crystal & symmetry & case & lab value & theory & remark & result \\
\hline
SnSiO4 & I41md & - & - & HSE06@PBE & - & calculated band gap E$_{g}$ 4.0 eV \\
M'-TaYO$_{4}$ & - & neutral missing O atom (4-fold site), 24-atom supercell, elemental reference states & - & MACE-MPA-0+D3(BJ) (machine-learned potential) & - & E$_{f}$ 6.4 eV \\
Na$_{4}$SiGeO$_{6}$ & Cm & - & - & PBE0 & doubtful: it includes the strain energy of another functional's geometry & mixing energy relative to Na$_{2}$SiO$_{3}$ and Na$_{2}$GeO$_{3}$ in the Cmc21 structure 2.55 meV/atom \\
ordered InSe$_{0.5}$S$_{0.5}$ & R3m & - & - & PET-OMAD-S+D3(BJ) (machine-learned potential) & without LO-TO splitting & highest optical phonon frequency at Γ 284 cm-1 \\
ordered Cd$_{0.2}$Hg$_{0.8}$Te & I$\bar{4}$m2 & (100) surface, 7.1 Å slab & bulk Cd0.2Hg0.8Te (alloy, F-43m): band gap = 0.16 eV (298 K, optical absorption) & PBEsol+D3 & - & calculated band gap E$_{g}$ 1.1 eV \\
ordered Sc$_{0.5}$In$_{0.25}$Ga$_{0.125}$Al$_{0.125}$N & Cm & - & - & GGA-PBEsol & - & mean interatomic distance between indium and its 6 nearest neighbouring atoms 2.287 Å; mean interatomic distance between gallium and its 6 nearest neighbouring atoms 2.170 Å \\
Ni$_{2}$YB$_{2}$C & I4/mmm & neutral missing C atom, 30 atoms/cell & - & r2SCAN+rVV10 & - & D(E) averaged from about 0.4 eV below to about 0.4 eV above E$_{F}$ 0.391 states/eV per atom \\
Na3SbSeS3 & R3m & Sn substituting for Sb, 1 in 4 & - & r2SCAN+rVV10 & doubtful: it includes the strain energy of another functional's geometry & energy of substitution 0.4 eV \\
diamond cubic Si & Fd$\bar{3}$m & (001) surface, H-capped slab of thickness 8.2 Å & - & GGA-PBE & - & surface formation energy with respect to the bulk and H$_{2}$ molecules 0.469 J m⁻² \\
TaHfC$_{2}$ & R$\bar{3}$m & - & - & GGA-PBE & - & formation energy from the elements -0.9 eV atom⁻¹ \\
O3-type NaCrS2 & R-3m & (11-20) surface, 3.5 Å film & - & BLYP & - & largest on-site spin moment 2.851 μ_B \\
CuPt-ordered InAlP2 & R3m & (11-20) surface, 4.0 Å film & - & PBE0@PBE & - & VBM depth below vacuum 6.5 eV \\